| Formula | System | Theory | Remark | ²⁷Al isotropic hyperfine coupling constant [MHz] | ²⁷Al anisotropic hyperfine constant b (A∥ = a + 2b) [MHz] |
|---|---|---|---|---|---|
| 2H-AlN | Li dopant on an Al site paired with a Si dopant on an Al site (LiAl–SiAl), charge 0, spin 1/2, about C1 symmetry, nucleus: Al with 4 N at 1.86 to 1.92 Å, 1.88 Å from the atom with the most spin | HSE06 | the isotropic part lacks core polarization | -28.6 | 1.20 |